r2SCAN+rVV10 run on Mg-doped m-Hf0.5Zr0.5O2 (P21/c), 3.12 cat% Mg, with 1.56% compensating O vacancies, film constrained in plane to the (111) net of the polar phase, biaxially strained by -2%, own lowest-energy orientation, alloy modeled by one Zr16Hf15MgO63 SQS (remark: the monoclinic phase is strongly distorted) finished: effective coordination number of oxygen = 3.3, mean bond length of oxygen atoms = 2.120 Å
r2SCAN+rVV10 run on polar orthorhombic (Pca21) ZrO2 with Y on 12.5% of the cation sites and Nb on 12.5% of the cation sites, stress-free, one quasi-random Zr24Y4Nb4O64 cell finished: effective coordination number of oxygen = 3.3, mean bond length of oxygen atoms = 2.135 Å